Simulation summary

## Ag in #12, (1 0 0) facet, 8.8 Å thick film
EAM (force field) results
surface energy σ: 1.08 J m⁻²
experiment: Ag (Fm-3m): mean surface energy 1.14 J/m²

## CdAlInTe4 in #82
PBE results
remark: doubtful
⟨ε_∞⟩: 8.977
n_∞ (orientational average): 2.996

## HgS in #186, (10-10) facet, 7.4 Å thick film
PBE results
ionisation energy: 5.58 eV
experiment: HgS (phase not stated): ionisation energy 5.9 eV (photoelectric threshold)

## BN, film, in (110) orientation,, thickness of about 8 Å, with substitution of the outermost B by Ga
PBEsol results
computed bandgap energy: 0.00 eV

## CoCuAl2 in P4/mmm
MACE-MPA-0 (machine-learned potential) results
G_H: 70.94 GPa
Hill Young's modulus E_H: 184.9 GPa
C11: 219.5 GPa
C12: 124.4 GPa
C13: 131.0 GPa
C33: 199.1 GPa

## Ag4HfS4 in I-42m
PBE0@PBE results
computed widest band gap in the vicinity of the Fermi level: 2.958 eV
computed energy gap between occupied and unoccupied states: 2.958 eV

## In4GaP5 in #8, neutral Ga_i defect, relative to the pure elements, supercell of 30 atoms
PW91 results
remark: doubtful: it includes the strain energy of another functional's geometry
formation energy E_f: 2.74 eV

## Mg3Cd3SeTe5 in Cm
LDA results
E_form: -0.62 eV per atom

## LuYO3 in P3m1, (11-20) surface, 3.6 Å film
CHGNet 0.3.0 (machine-learned potential) results
surface energy σ: 1.03 J m⁻²

## MgLaAuAl in #216, (1 1 0) facet, 12.7 Å thick film
optB88-vdW results
vacuum work function: 3.68 eV

## Mg2ZnCl6 in #12, 2D sheet, 1-layer
PET-OMat-S+D3(BJ) (machine-learned potential) results
cleavage energy E_cl: 0.20 J m⁻²

## ScZnAlO4 in #160
PBE results
remark: doubtful: it includes the strain energy of another functional's geometry
E_form: -2.70 eV per atom